{"formula": "Zr31.7Ti1.7O66.7 glass", "xc": "r2SCAN with HSE06's shift", "remark": "a learned potential made the glass", "computed Tauc bandgap Eg [eV]": 4.63, "refractive index (633 nm)": 2.234}